| compound | system | method | remark | result |
|---|---|---|---|---|
| Au_2 on O-terminated TiN(111), O filling every site of the next N layer | lowest form found, unreacted with the surface | PBEsol | the same calculation in r2SCAN+rVV10 missed its lab check; rests on an intact structure that is metastable against reacting with the surface; an idealized termination | Eb/n relative to isolated adatoms (positive = attractive) 1.18 eV; E_(N−1) + E1 − EN (adsorbed clusters and isolated adatom) 2.36 eV |
| 5-atom Sb nanocluster on the CH3-capped Si(111) surface, one CH3 per top Si atom | lowest form found, unreacted with the surface | PBEsol | the same calculation in r2SCAN+rVV10 missed its lab check | Eb/n relative to isolated adatoms (positive = attractive) 2.44 eV; E_(N−1) + E1 − EN (adsorbed clusters and isolated adatom) 1.79 eV; Eb/n relative to isolated gas-phase atoms (positive = bound) 2.49 eV; energy cost of dividing into two surface-bound clusters with 3 and 2 atoms 2.61 eV |